First-principles data

[r2SCAN meta-GGA] Ru diffusing along a symmetric Σ5 (310)[001] tilt boundary in BCC molybdenum (remark: this method missed its lab check): Em of the Ru interstitial/interstitialcy along [001] = 0.85 eV, Em of the Ru interstitial/interstitialcy along [1-30] = 0.85 eV